- amorphous form of InGaZnO4, Zn atom (bonded to 4 O at 1.86 to 2.11 Å), defect-free quenched configuration #7: LAK on r2SCAN geometries (remark: such values missed their lab check; a learned potential made the glass) C_Q(⁶⁷Zn) -29.1 MHz